Simulation summary

compound	symmetry	system	method	result	experimental value
anatase TiO2	I41/amd	-	PBEsol	min. optical phonon freq. at Γ (imag. as negative) 134.3 cm⁻¹; average electronic part of the relative permittivity 6.662; orientationally averaged refractive index in the long-wavelength limit 2.581; Δn (n_e − n_o) -0.112	electronic permittivity = 6.25 (anatase, single crystal, from square of refractive index), refractive index = 2.6 (anatase, at 589 nm, single value), size of the birefringence = 0.073 (anatase, at 589 nm)
KZn4P2As	P4/mmm	-	MACE-MPA-0+D3(BJ) (machine-learned potential)	min. optical phonon freq. at Γ (imag. as negative) 56.13 cm⁻¹	-
TiNb3C4	Pm-3m	on the lattice of Nb3CrC4	LDA	min. optical phonon freq. at Γ (imag. as negative) 227.6 cm⁻¹	-
BaZnO2	P3121	-3% uniaxial strain along [1-100]	rigid-ion Morse (force field)	min. optical phonon freq. at Γ (imag. as negative) 87.40 cm⁻¹	-
YRhP	P-62m	-	PBEsol	min. optical phonon freq. at Γ (imag. as negative) 80.09 cm⁻¹; phonon-limited basal-plane resistivity at 300 K 188.1 μΩ·cm; ρ_ph(300 K) along c 87.34 μΩ·cm; electron-phonon coupling parameter 1.550; electronic mean free path at T = 300 K 1.893 nm	-
CuCNS	P63mc	+5.4% shear strain between [0001] and [1-100]	PBEsol	min. optical phonon freq. at Γ (imag. as negative) 29.89 cm⁻¹; average electronic part of the relative permittivity 5.045; orientationally averaged refractive index in the long-wavelength limit 2.246	-
orthorhombic Cd3HgSe2Te2	Amm2, No. 38	-	PET-MAD-S 1.6 (machine-learned potential)	min. optical phonon freq. at Γ (imag. as negative) 20.33 cm⁻¹; average lattice thermal conductivity at 300 K 1.331 W/m·K; orientation-averaged phonon thermal conductivity at 300 K for isotopically pure material 1.339 W/m·K	-
cubic Hf4O	Pm-3m, No. 221	-	HSE06	min. optical phonon freq. at Γ (imag. as negative) 97.44 cm⁻¹	-
tetragonal ZrCu4S4	I-42m, No. 121	-0.8% biaxial strain in the (110) plane	r2SCAN	min. optical phonon freq. at Γ (imag. as negative) 53.03 cm⁻¹; average electronic part of the relative permittivity 8.172; orientationally averaged refractive index in the long-wavelength limit 2.859	-
tetragonal CdBa4Te5	I4/mmm, No. 139	-	HSE06	min. optical phonon freq. at Γ (imag. as negative) -86.65 cm⁻¹	-
tetragonal InYN2	I41/amd, No. 141	-	PBEsol	min. optical phonon freq. at Γ (imag. as negative) 119.2 cm⁻¹; average electronic part of the relative permittivity 9.379; average lattice thermal conductivity at 300 K 8.967 W/m·K; phonon thermal conductivity perpendicular to the c-axis at 300 K 8.777 W/m·K; phonon thermal conductivity along the c-axis at 300 K 9.348 W/m·K; orientation-averaged phonon thermal conductivity at 300 K for isotopically pure material 8.971 W/m·K	-
RbRhO2	R-3m	-	PBEsol	min. optical phonon freq. at Γ (imag. as negative) 99.98 cm⁻¹; average lattice thermal conductivity at 300 K 25.54 W/m·K; phonon thermal conductivity perpendicular to the c-axis at 300 K 34.25 W/m·K; phonon thermal conductivity along the c-axis at 300 K 8.129 W/m·K; orientation-averaged phonon thermal conductivity at 300 K for isotopically pure material 26.09 W/m·K; average electronic part of the relative permittivity 7.194	-
orthorhombic PtNa2Se2	Cmc21, No. 36	-1.2% uniaxial strain along [010]	r2SCAN	min. optical phonon freq. at Γ (imag. as negative) 21.85 cm⁻¹	-
monoclinic PdLiKO2	C2/m, No. 12	-	r2SCAN	min. optical phonon freq. at Γ (imag. as negative) -37.04 cm⁻¹	-
tetragonal Zn4MgSe5	I-4m2, No. 119	-	HSE06	min. optical phonon freq. at Γ (imag. as negative) 49.15 cm⁻¹	-
L12 TaCo3	Pm-3m	-	HSE06	min. optical phonon freq. at Γ (imag. as negative) 179.1 cm⁻¹	-
trigonal Ta2SrBa3O9	P-3m1, No. 164	-	HISS	min. optical phonon freq. at Γ (imag. as negative) -89.55 cm⁻¹	-
tetragonal ZnPt2TiLa	I-4m2, No. 119	-	PBEsol	min. optical phonon freq. at Γ (imag. as negative) 79.18 cm⁻¹	-
monoclinic Cu2BaSiTe3Se	Cm, No. 8	-	r2SCAN	min. optical phonon freq. at Γ (imag. as negative) 24.01 cm⁻¹	-
monoclinic KNO2	C2, No. 5	-	r2SCAN	min. optical phonon freq. at Γ (imag. as negative) 84.21 cm⁻¹	-
tetragonal Zn4As2IBr	I-4, No. 82	-1.6% biaxial strain in the (100) plane	r2SCAN	min. optical phonon freq. at Γ (imag. as negative) 30.99 cm⁻¹; average electronic part of the relative permittivity 6.683; orientationally averaged refractive index in the long-wavelength limit 2.585	-
tetragonal AgIrY2C	P4/mmm, No. 123	-	PET-OMat-S (machine-learned potential)	min. optical phonon freq. at Γ (imag. as negative) 46.97 cm⁻¹	-
CrB-type TaB	-	+4.5% shear strain between [100] and [010]	HSE06	min. optical phonon freq. at Γ (imag. as negative) 165.0 cm⁻¹	-
TaNi2B2	I4/mmm	-	PBEsol	min. optical phonon freq. at Γ (imag. as negative) 160.2 cm⁻¹; phonon-limited basal-plane resistivity at 300 K 17.80 μΩ·cm; ρ_ph(300 K) along c 7.152 μΩ·cm; electron-phonon coupling parameter 0.287; electronic mean free path at T = 300 K 8.651 nm	-
rhombohedral TiAl2MgO6	R3, No. 146	-1.2% uniaxial strain along [0001]	r2SCAN	min. optical phonon freq. at Γ (imag. as negative) 254.5 cm⁻¹	-
Y3Sc2AlN6	C2/m	-	MACE-MPA-0 (machine-learned potential)	min. optical phonon freq. at Γ (imag. as negative) -311.0 cm⁻¹	-
tetragonal SnLaAl	P4/nmm, No. 129	-	PBEsol	min. optical phonon freq. at Γ (imag. as negative) 34.94 cm⁻¹	-
monoclinic AuMgRbSe2	P2/c, No. 13	-	r2SCAN	min. optical phonon freq. at Γ (imag. as negative) 29.71 cm⁻¹; average electronic part of the relative permittivity 4.661; orientationally averaged refractive index in the long-wavelength limit 2.159	-
tetragonal AlGa2BP4	P-42m, No. 111	on the lattice of Ga2AlBAs4	PBEsol	min. optical phonon freq. at Γ (imag. as negative) 112.8 cm⁻¹	-
WPd3	I4/mmm	-	HSE06	min. optical phonon freq. at Γ (imag. as negative) 118.4 cm⁻¹	-
cubic Al4N3P	P-43m, No. 215	+2.25% biaxial strain in the (001) plane	r2SCAN	min. optical phonon freq. at Γ (imag. as negative) 247.3 cm⁻¹; average lattice thermal conductivity at 300 K 59.06 W/m·K; phonon thermal conductivity perpendicular to the c-axis at 300 K 60.26 W/m·K; phonon thermal conductivity along the c-axis at 300 K 56.68 W/m·K; orientation-averaged phonon thermal conductivity at 300 K for isotopically pure material 59.08 W/m·K	-
tetragonal AlNi2W	P4/mmm, No. 123	-	PBEsol	min. optical phonon freq. at Γ (imag. as negative) 147.3 cm⁻¹; phonon-limited basal-plane resistivity at 300 K 15.19 μΩ·cm; ρ_ph(300 K) along c 26.81 μΩ·cm; electron-phonon coupling parameter 0.581; electronic mean free path at T = 300 K 4.676 nm	-